Task: estimate the r2SCAN+rVV10 result for Cs2BrClF12 in R-3 (remark: doubtful: it includes the strain energy of another functional's geometry).
Answer: E_mix (ref. CsClF6 and CsBrF6, both R-3) 0.644 meV per atom